With DFT (PBE), we obtain for the (100) surface of ZrO2 (space group P42/nmc) (3.6 Å film) a computed smallest direct gap of 3.661 eV. When ZrO2 (tetragonal, P42/nmc) is measured, the smallest direct gap is 5.87 eV (film, nanostructure, 5 nm layers in Al2O3 nanolaminate, Al2O3 absorption subtracted, optical transmission and reflection).